Compound	Symmetry	Case	Functional	Remark	Result
aluminium nitride (AlN)	-	N vacancy (V_N), in its lowest form at each charge	DFT-HSE06	not checked against measurements	lowest eigenvalue of the elastic dipole tensor in charge state +1, with the Fermi level at the VBM (positive for lattice expansion) -3.8 eV; elastic dipole P_mid (intermediate eigenvalue, positive for outward expansion of the crystal), charge +1, E_F = VBM -3.8 eV; maximum principal elastic dipole, charge +1, E_F − E_VBM = 0 (positive for expansion) 4.7 eV
nitrogen vacancy near the SiO2/GaN(1-100) interface	-	0.6 Å into the GaN from interface 2, at a site bonded to 3 Ga + 1 Si, Fermi level at the VBM of GaN, against N2 molecules	HISS	one site in one model; not checked against measurements	defect formation energy E_f for q = -1 7.94 eV
Ir(111)-(2×2) with 0.25 ML of O in fcc sites	-	surface Ir atom (bonded to O and 9 Ir, and to C and Co of the adsorbate; 1.1 Å below the adsorbate-free surface's top heavy atom) beside reacted CoCp(CO)2 (split into C6H5CoO (on Ir) and CO (on Ir)), coverage 0.98 per nm²	r2SCAN on r2SCAN+rVV10 geometries	other products may be lower	Ir Bader charge (ground state) 0.21 e; q_Bader(Ir) with the core hole (hole charge included) 0.05 e
P42/nmc tetragonal Hf0.5Zr0.5O2:(Nb,N), Nb on 6.25% of cation sites, N on 3.12% of anion sites	-	stress-free, one quasi-random Hf15Zr15Nb2O62N2 cell	DFT-PBEsol	not checked against measurements	theoretical band gap (counting any defect levels) 3.4 eV
PO(a) → O(a) + P(a) dissociation step on the Co(0001) facet	-	-	optB88-vdW//rev-vdW-DF2	not checked against measurements	Δ_rE for separately adsorbed species -0.36 eV
clean TiN(100)	-	reaction HfCl4 → HfCl3* + Cl* at a full inhibitor layer of acetylacetone (enol) (bound by Hacac → C5H7O2* + ½ H2; 3.4 per nm²), less one molecule per cell,, 1.78 nm² cell, gas at 10 Pa	transition-state theory on optB88-vdW//r2SCAN+rVV10	not checked against measurements; from a constrained structure, not a true saddle; the rate leaves out the wait in a deeper state, so may be far too fast; the top may be a constrained point on the way into the layer; with estimated vibrations	decadic logarithm of the reverse reaction rate constant, k in s⁻¹, at 250 °C -3.1; lg of the reactive collision probability at the surface at 250 °C 0.0
aluminum monophosphide (AlP)	F-43m, cubic	Sb_P at the (111) intrinsic stacking fault, charge 0, relative to its site in the bulk	r2SCAN (VASP)	not checked against measurements	relative energy of the site in a hexagonally stacked layer 0.4 Å from the fault centre towards the anion-terminated face -0.023 eV; segregation energy in a hexagonally stacked layer 2.8 Å from the fault centre towards the cation face -0.016 eV; site energy at 3.6 Å from the fault center toward the anion face (cubic stacking) -0.010 eV; E_seg (cubic stacking, 5.9 Å from the fault midplane toward the cation face) -0.003 eV; site energy at 9.9 Å from the fault center toward the anion face (cubic stacking) 0.000 eV
one Br atom on free-standing monolayer h-BN with a divacancy	-	at the transition state for passing through	r2SCAN+rVV10	bonds of the sheet break open; within the noise	3rd highest guest harmonic frequency in the rigid-membrane approximation 34 1/cm
zincblende GeSi	-	Si-site W (W_Si), ordered model, neutral, 2 unpaired electrons	HSE06 (partly with r2SCAN force constants) + T-matrix	not checked against measurements; leaves out scattering by the defect's spin or reorientation; from a small supercell, whose images affect the defect strongly; the real, disordered material conducts heat much less well	phonon-scattering resonance frequency f_res 1.9 THz
beta-trisilicon tetranitride	-	Si antisite on the N site (Si_N), on the N site with 3 Si neighbours at a mean 1.73 Å, net spin 1 μB at charge +2 and 0 μB at charge +1	DD-r2SCAN	such values missed their lab check	full width at half maximum of the emission band at 0 K for electron capture at charge +2 0.67 eV
originally pristine α-quartz SiO2(0001) siloxane surface that has adsorbed 4.9 HCl per square nanometer	-	1.44 nm² cell	HSE06//r2SCAN+rVV10	a rebuilt layer, which a real surface needn't reach	shift of the vacuum level from the unmodified surface, relative to the potential deep in the slab -0.69 eV
disilicon dinitride oxide (Si2N2O)	Cmc21, orthorhombic	H interstitial defect (H_i), in the lowest form on its migration path	DFT-r2SCAN	a rival form or path lies close; not checked against measurements	relaxation volume of the defect with charge -1, electron chemical potential at the VBM 6.2 Å^3; relaxation volume for q = -1, E_F at the CBM -4.5 Å^3
elemental ruthenium (Ru)	P63/mmc, hexagonal	C interstitial defect (C_i)	r2SCAN + defect scattering theory	-	direction-averaged residual resistivity per atomic percent in the dilute limit 3.29 μΩ cm per at.%; Δρ_0,a/c in the dilute limit 3.61 μΩ cm per at.%; specific residual resistivity along the c axis (dilute limit) 2.64 μΩ cm per at.%
hafnium metal (Hf)	P63/mmc, hexagonal	migration of the N interstitial, in the fastest direction, nearly isotropic, under 1 bar of N2, as if the solution stayed dilute and no compound formed	r2SCAN + harmonic transition-state theory	this method missed its lab check on diffusivities; beyond the dilute limit, so only a formal value	log10 P (permeability in atoms/m/s, T = 100 °C) 38.6; log10 P (permeability in atoms/m/s, T = 400 °C) 29.5; log10 P (permeability in atoms/m/s, T = 800 °C) 25.4
otherwise hydrogen-covered 4H-SiC(000-1)	-	reaction BH2* → BH* + H* (decomposition of an adsorbed fragment; the group's H moves to a surface C atom that is two bonds from its site) at two neighbouring top atoms (C-BH2 and bare C), 0.98 nm² cell	transition-state theory on RPBE//r2SCAN+rVV10	r2SCAN+rVV10 missed its lab check on barriers	log₁₀ of the first-order rate constant for barrier crossing at 1100 °C, in s⁻¹ 9.4; log₁₀ of the first-order rate constant for barrier crossing at 1350 °C, in s⁻¹ 10.0; log₁₀ of the first-order rate constant for barrier crossing at 1600 °C, in s⁻¹ 10.4
CoSi	P213	F on Si's site	DFT-r2SCAN	not checked against measurements; it's magnetic in only some functionals	formation energy above that of the most favorable F site, at the Co-rich extreme where the formation energy of a native defect falls to zero 0.00 eV; formation energy above that of the most favorable F site, at the Si-rich extreme where the formation energy of a native defect falls to zero 1.92 eV; relative formation energy of F (most stable site = 0) at chemical potentials midway between the two limits 0.24 eV
SiO2 on the polar faces of 4H-SiC	-	C atom (bonded to 4 Si at 1.86 to 1.90 Å; 3.1 Å from the defect's centre; 6.4 Å into the 4H-SiC from the interface at the Si face (0001) of 4H-SiC) at Si on C's site (charge 0; 6.4 Å into the 4H-SiC from the interface at the Si face (0001) of 4H-SiC) in a stack	HSE06 ΔSCF	atoms' shifts narrowly missed their lab check; one small model of the interface	C 1s XPS peak shift toward higher binding energy relative to the mean line inside defect-free 4H-SiC -0.03 eV
an extra Ag atom in amorphous TiSi	-	relaxed from the largest voids, mean over sites	RPBE on r2SCAN geometries	not checked against measurements; a learned potential made the glass	solution energy referenced to bulk Ag 1.19 eV
oxygen diffusion in bulk face-centered cubic aluminum	-	-	DFT-r2SCAN	this method missed its lab check	migration barrier of the interstitial O 1.24 eV
hexagonal 2H-WSe2 (P63/mmc) with Se sites 1.56% occupied by As (5.0×10²⁰ dopants/cm³)	-	bulk layered crystal, periodic array of neutral dopants, at the undoped r2SCAN+rVV10 lattice, site symmetry 3m	r2SCAN+rVV10	not checked against measurements	interatomic distance from As averaged over its first nearest neighbors (1NN) 2.542 Å; off-centre displacement of arsenic 0.04 Å; average first-nearest-neighbor (1NN) distance at the host site prior to substitution 2.533 Å
monoclinic ZrO2	P21/c	Al on Zr's site next to interstitial H, charge -2, C1 symmetry, local vibrational mode: the 2nd highest of 3	DFT-r2SCAN	-	H→D isotope shift of the defect's harmonic vibrational frequency -373.1 1/cm; ν(H)/ν(D) (harmonic, H → D at the defect) 1.386; ¹⁶O → ¹⁸O isotope shift of the harmonic frequency for an O atom 1.88 Å from the defect Al atom -1.7 1/cm
the gas-phase dissociative electron attachment e⁻ + Ca(allyl)2 → Ca(allyl) + allyl⁻	-	-	r2SCAN-D4//ωB97X-D3(BJ)	not checked against measurements	thermochemical threshold at 0 K 2.10 eV
gas-phase dissociative ionization e⁻ + CH2=C=O → CH2C⁺ + O + 2 e⁻	-	parent molecule: ketene	ωB97M-V//ωB97X-D3(BJ)	-	thermochemical threshold at 0 K 18.49 eV
palladium (Pd)	Fm-3m, cubic	Cd impurity on the (111) surface, unreconstructed, with the A step (close-packed, with a square microfacet), on the vicinal (557) surface with terraces 13.4 Å wide, one Cd per 8.2 Å of step, with Cd in place of a top-layer Pd atom in the terrace's middle	DFT-PBEsol	-	z − z(unrelaxed terrace) 0.25 Å; nearest Cd–Pd separation 2.76 Å